Computed values

Task: estimate the r2SCAN result for Li at the Cu(111)/Ru(0001) coincidence interface (one solute atom per 0.72 nm², matched at 13:12 surface cells, rotated by 16.1°, Ru strained by -2.7% and -2.7%) (remark: not checked against measurements; an idealized interface, with no sites tried inside the Ru; the conductor would break within itself first).
Answer: solute free-surface segregation energy, Cu fracture surface vs bulk Cu substitutional site (negative if favourable) -0.80 eV

Task: estimate the r2SCAN result for Pd at the Cu(111)/Ti(0001) coincidence interface (one solute atom per 0.66 nm², matched at 4:3 surface cells, rotated by 30°, Ti strained by -0.6% and -0.6%) (remark: not checked against measurements; an idealized interface, with no sites tried inside the Ti; the conductor would break within itself first).
Answer: segregation energy E_seg^surf for the Ti free surface exposed by fracture, measured from a substitutional bulk Cu site (< 0 if bound) -0.40 eV

Q: What does r2SCAN give for Cu(Pt) Σ11 (113)/[11̄0] symmetric tilt grain boundary, fcc Cu host with Pt at the boundary (one solute atom per 0.85 nm²) (remark: not checked against measurements)?
A: The free-surface segregation energy, ΔE_seg^FS, relative to substitutional solute in bulk Cu, for the lowest-energy site on either fracture surface (negative = segregation favored) is -0.07 eV.

Q: What does r2SCAN give for Re segregant at the Ta-terminated Cu(111)/WC-type TaN(0001) coincidence interface (one solute atom per 0.66 nm², matched at 4:3 surface cells, rotated by 30°, TaN strained by -0.6% and -0.6%) (remark: not checked against measurements; an idealized interface, with no sites tried inside the TaN; the host has moments that may be an artifact; the conductor would break within itself first)?
A: The solute free-surface segregation energy, Cu fracture surface vs bulk Cu substitutional site (negative if favourable) is 0.09 eV.